Calculated properties

compound & symmetry & system & functional & remark & result \\
\hline
hexagonal SiC (4H, P6₃mc) containing 7.6×10²⁰ Tl atoms/cm³ in place of 1.56% of the C atoms & - & r2SCAN cell dimensions of the dopant-free crystal, periodic neutral dopants, h site 4-fold coordinated by Si, local point group 3m, spin-orbit effects excluded & TASK on r²SCAN geometries & not checked against measurements; another form is close in energy, and other methods may prefer it & calculated mean energy of the minority-spin Tl p level in the gap relative to the VBM 1.78 eV; calculated minority-spin Tl p gap-level bottom above the VBM 1.38 eV; calculated minority-spin Tl p gap-level top, E − E$_{VBM}$ 2.18 eV; occupancy of the minority-spin in-gap Tl p level 66 %; localisation on Tl of the minority-spin Tl p defect level in the gap 32 % \\
Si & Fd-3m & interstitial Zn at the Frank partial of vacancy type, Burgers vector 1/3⟨111⟩, line along ⟨110⟩, fault plane (111), core structure: 5/7 ring, with every atom fourfold, one defect per 15.4 Å of line & HSE06 on r²SCAN geometries & not checked against measurements & most stable charge state at the dislocation core with the Fermi level at mid-gap 0.00 e; lowest-formation-energy charge state in the bulk crystal, E$_F$ at midgap 1 e; charge transition level ε(+1/0) at the dislocation core, relative to the bulk VBM 0.33 eV; ε(+2/+1) − E$_{VBM}$ in the bulk 0.34 eV; ε(+1/0) − E$_{VBM}$ in the bulk 0.74 eV \\
O interstitial in 1:2:1 (In:Ga:Zn) amorphous In-Ga-Zn oxide & - & at a site where it rests at charge 0 as a peroxide ion, with O bonded to Ga at 1.91 Å, Zn at 1.94 Å, and O bonded to Ga at 1.87 Å & HSE06 & a learned potential made the glass; not checked against measurements, and a related check on crystals missed; a single hole may be bound too weakly; one site in one model; includes a lasting rearrangement of the glass & charge-state transition level (-1/-2) under the CBM 1.50 eV; charge-state transition level (-1/-2) referenced to the VBM 1.27 eV \\
(10$\bar{1}$0) face of α-quartz SiO$_2$ carrying 7.6 vicinal silanol groups per nm² & - & etch step (*O)SiF3 + H2O(g) → *OH + SiF3(OH)(g) (H2O breaking the last Si-O back bond; once the site has reacted with 2 HF), simulation box with 1.31 nm² in-plane area & transition-state theory on HSE06-D3(BJ)//r²SCAN+rVV10 with a CCSD(T) cluster correction & r2SCAN+rVV10 missed its lab check on barriers & log base 10 of the number of barrier crossings per second per open site from the gas at 25 °C and 1 Torr -12.0; log base 10 of the number of barrier crossings per second per open site from the gas at 250 °C and 1 Torr -6.4; log base 10 of the number of barrier crossings per second per open site from the gas at 600 °C and 1 Torr -3.3; base-10 logarithm of the first-order rate constant in s⁻¹ for reaction of the adsorbed reactant at 25 °C -11.4; base-10 logarithm of the first-order rate constant in s⁻¹ for reaction of the adsorbed reactant at 250 °C -1.5; base-10 logarithm of the first-order rate constant in s⁻¹ for reaction of the adsorbed reactant at 600 °C 3.8 \\
wurtzite ZnO(0001) capacitor with shorted RhAl(110) electrodes & - & 8 cation planes thick, CsCl-type RhAl strained to fit the film, abrupt single-domain model, at the interface that the polarization points away from & r²SCAN+rVV10 & not checked against measurements; the electrode is strained by up to 6.0% & areal number density of film Zn to electrode Rh contacts 8.9 per nm²; length of the shortest contact between zinc in the film and rhodium in the electrode 2.93 Å; mean interfacial bond length between film Zn and electrode Rh 3.05 Å \\
hexagonal BN & - & beryllium-on-boron substitution complexed with a beryllium-on-boron substitution (BeB–BeB), at the measured lattice, charge 0, spin 1, about C1 symmetry, nucleus: B with 3 N at 1.42 to 1.44 Å, 1.42 Å from the atom with the most spin & HSE06 & - & ¹¹B quadrupolar coupling constant C$_Q$ 3.89 MHz; EFG asymmetry parameter η 0.02; spin-up minus spin-down electron count in the atom's Voronoi cell 0.009 electrons; PAW-sphere s spin population of the atom -0.004 electrons; PAW-sphere p spin population of the atom -0.007 electrons \\
AlOs & Pm$\bar{3}$m & suspended 0.81 nm diameter [111]-oriented nanowire, 20 atoms per unit cell, composition Al$_{10}$Os$_{10}$ & r2SCAN & partly reconstructed from the ideal cut; magnetic here, unlike the bulk, perhaps spuriously; functionals differ widely on its moments; another spin state competes; another spin state is nearly tied, and may conduct very differently & density of states at the Fermi level 0.474 states/(eV atom) \\
the reaction Ni(CH2CHCH2)(Cp)* → Ni(Cp)* + CH2CHCH2* on Ni/Si-terminated NiSi(111) precovered with 5.2 Cl per nm² & - & 1.16 nm² cell & harmonic transition-state theory on RPBE//rev-vdW-DF2 & the layer rearranges into a higher form than its reference, and a lower one may exist; the search may have missed a lower arrangement of the layer; may be too fast, as any rise to the separated fragments isn't counted; the reactant is unbound in this method, so this means little & base-10 logarithm of the forward reaction rate constant in s⁻¹ at 200 °C -9.7; base-10 logarithm of the forward reaction rate constant in s⁻¹ at 300 °C -6.0; base-10 logarithm of the forward reaction rate constant in s⁻¹ at 400 °C -3.4 \\
monoclinic HfO$_2$ & - & tungsten-on-hafnium substitution complexed with a lutetium-on-hafnium substitution (WHf–LuHf), charge 0, spin 1/2, about C1 symmetry, nucleus: O with 1 W at 1.92 Å, 1 Hf at 2.10 Å and 1 Lu at 2.32 Å, 1.92 Å from the atom with the most spin & DD-PBE0 on HSE06 geometries & - & isotropic ¹⁷O hyperfine constant A$_{iso}$ 0.56 MHz; anisotropic ¹⁷O hyperfine coupling constant b (A∥ = a + 2b) -7.07 MHz; quadrupolar coupling constant χ of oxygen-17 -3.00 MHz; spin-up minus spin-down electron count in the atom's Voronoi cell 0.042 electrons \\
thermal ALD of Rh on Rh(111) from [RhCl(PF3)2]2, then CH3CH2I, then H2 & - & doses: 10 Pa for 2 s then 100 Pa for 10 s then 100 Pa for 10 s, with 5 s purges & a mean-field microkinetic model on optB88-vdW//rev-vdW-DF2 (worse than guessing on published processes) & this model missed its lab check & upper temperature limit of the ALD window (scanned from 50 to 400 °C) 275 °C \\
non-crystalline In-Ga oxide of metal composition In:Ga = 2:1 & - & O atom (bonded to 2 In and 2 Ga at 1.89 to 2.49 Å), no defects, quench #6 & r2SCAN & such values missed their lab check; a learned potential made the glass & C_Q (e²qQ/h) of ¹⁷O 3.41 MHz; EFG asymmetry parameter η 0.56 \\
PdCl$_2$ in its bulk form & Pnnm & etch reaction PdCl2(s) + PEt3(g) → PdCl2(PEt3)(g) & HSE06-D3(BJ)//r²SCAN+rVV10 & only r2SCAN+rVV10 has a lab check's verdict & overall reaction energy per atom removed -0.38 eV \\
Nb & - & vacancy complexed with substitutional gold (VNb–AuNb), in the lowest-lying minimum on its diffusion path & RPBE & the same calculation in PBEsol missed its lab check & relaxation volume ΔV$_{rel}$ -8.8 Å³ \\
ordered Hf$_{0.5}$Zr$_{0.5}$O$_2$ & Pc & interstitial nitrogen atom (N$_{i}$), net spin moment: 1 μB for charge -2, 0 μB for charge -3 & HISS & one charge is never the lowest (negative U); the same atoms are lower as another defect; the host also self-traps holes; such barriers missed their lab check, and real ones can be far lower & Marcus-theory energy barrier to hole capture, initial charge -3 0.43 eV \\
non-crystalline Ga-Zn oxide of metal composition Ga:Zn = 5:1 & - & Ga atom (bonded to 4 O; 3.05 Å from the defect) at two interstitial H from a split H2 (charge 0; as one H on metal and a hydroxyl; the metals nearest to either H are Ga at 1.6 Å, Ga at 2.4 Å, Ga at 2.5 Å, Zn at 2.8 Å and Ga at 3.0 Å) & HSE06 on r²SCAN geometries & such values missed their lab check; a learned potential made the glass & ⁷¹Ga quadrupole coupling constant (C_Q) 14.2 MHz \\
P63mc phase of GaN incorporating 1.2×10²¹ Cl atoms per cm³ in place of 2.78% of its N atoms & - & periodically doped with neutral impurities, r2SCAN cell parameters from before doping, excluding SOC & TASK on r²SCAN geometries & not checked against measurements & free-electron-to-donor ratio n/N$_D$ 2 \\
one HF molecule on free-standing graphene with a six-atom hole (one ring) & - & in its physisorption well & r²SCAN+rVV10 & the molecule can also react with the sheet & center-of-mass height h$_{COM}$ measured from the sheet midplane 1.72 Å; centre-of-mass distance from the centre of the defect measured parallel to the sheet 0.36 Å; angle between the line from the molecule's F to its H and the normal that points away from the sheet 143 degrees; q$_{Bader}$(molecule) -0.05 e; shortest interatomic distance between the molecule's hydrogen and the sheet's carbon 2.26 Å; F–H bond length of the molecule 0.939 Å \\
reaction Cu(hfac)(cod)* → Cu(cod)* + hfac* on Al-terminated θ-CuAl2(001) precovered with 3.8 CH3 per nm² & - & 1.83 nm² cell, cod: 1,5-cyclooctadiene, hfac: hexafluoroacetylacetonate & optB88-vdW//rev-vdW-DF2 & the same calculation in rev-vdW-DF2 missed its lab check on clean surfaces' barriers; the surface itself rearranges; a bond is so stretched that an adsorbate may be little more than its pieces; an adsorbed state may be short-lived; it may split as it lands; the search may have missed a lower arrangement of the layer & transition-state energy relative to the adsorbed reactant 0.38 eV \\
α-AlF$_3$(01$\bar{1}$2), 5c site & - & ligand transfer F* + BCl3 → Cl* + BFCl2, which hands Cl to a top Al atom (originally bonded to 5 F), periodic surface cell, 1.92 nm² in area & rev-vdW-DF2//r²SCAN+rVV10 & not checked against measurements & most strongly bound state energy found, relative to the isolated reactants -1.14 eV \\
zircon (ZrSiO$_4$) & - & beryllium-on-zirconium substitution (BeZr) & HSE06 & - & lower limit of the stable charge states -2 e \\
O vacancy near the interface of orthorhombic HfO$_2$(100) on amorphous SiO$_2$ & - & site bonded to 2 Hf and 1 Si, 0.3 Å on the orthorhombic HfO$_2$ side of interface 2 & TASK & one site in one model; the defect moves or rebonds away from this site; not converged with the cell's size; the same calculation in HSE06 missed its lab check & position of the +2/0 level above the valence-band top of orthorhombic HfO$_2$ 3.39 eV \\
scandium-doped Hf$_{0.75}$Zr$_{0.25}$O$_2$ in the polar Pca2_1 phase, Sc on 12.5% of cation sites with compensating V_O on 3.12% of O sites & - & zero stress, one Hf$_{21}$Zr$_7$Sc$_4$O$_{62}$ special quasirandom structure (SQS) & HSE06 on r²SCAN+rVV10 geometries & not checked against measurements & calculated band gap E$_g$ (counting any defect levels) 5.40 eV \\
interstitial O at the Σ3 (112)[1-10] symmetric tilt grain boundary in CsCl-type NiAl & - & one solute atom per 0.80 nm² & RPBE & not checked against measurements & Δ(2γ_int) per solute atom in the Rice-Wang model, solute in the as-cleaved position (negative = embrittling) -1.81 eV \\
amorphous phase of In-Ga-Zn-O with 1:3:2 cation stoichiometry & - & O atom (bonded to 1 In, 1 Ga and 1 Zn; 2.98 Å from the defect) at an O vacancy (charge +2; the missing O was bonded to 2 In and 1 Ga; nearest metals In at 2.2 Å, Ga at 2.8 Å, In at 3.0 Å, Zn at 3.2 Å and Ga at 3.3 Å) & r2SCAN & such values missed their lab check; a learned potential made the glass & C_Q (e²qQ/h) of ¹⁷O 5.56 MHz; EFG asymmetry parameter η 0.09 \\